{"compound": "clean Ru(0001) surface", "system": "reaction Hf(NEtMe)4 → C12H31HfN4* + H* (by C-H scission; Hf(NEtMe)4 = tetrakis(ethylmethylamido)hafnium) at a full inhibitor layer of trimethoxy(propyl)silane (bound by Si(nPr)(OMe)3 → SiC6H15O3* + ½ H2; 1.9 per nm²), less one molecule per cell,, at a gas pressure of 10 Pa, in a 1.57 nm² simulation cell", "method": "transition-state theory on r2SCAN+rVV10", "remark": "not checked against measurements; assumes that the H is carried off; with estimated vibrations", "base-10 logarithm of the per-site net rate in s⁻¹ at 150 °C, assuming no competing reactions": 2.5, "base-10 logarithm of the per-site net rate in s⁻¹ at 250 °C, assuming no competing reactions": 3.9, "base-10 logarithm of the per-site net rate in s⁻¹ at 350 °C, assuming no competing reactions": 4.0}
{"compound": "(0001) surface of β-Si₃N₄ with 6.0 OH and 6.0 NH groups per square nanometre", "system": "reaction O-H* + RuCp2 → O-Ru(C5H5)* + CpH (RuCp2 = bis(cyclopentadienyl)ruthenium), at a gas pressure of 10 Pa, in a 1.50 nm² simulation cell", "method": "transition-state theory on r2SCAN+rVV10", "remark": "this method missed its lab check on sticking probabilities; the slab has a lower form", "base-10 logarithm of the per-site net rate in s⁻¹ at 150 °C, assuming no competing reactions": -19.5, "base-10 logarithm of the per-site net rate in s⁻¹ at 250 °C, assuming no competing reactions": -14.7, "base-10 logarithm of the per-site net rate in s⁻¹ at 350 °C, assuming no competing reactions": -11.5, "base-10 logarithm of the per-site net rate in s⁻¹ at 450 °C, assuming no competing reactions": -9.3}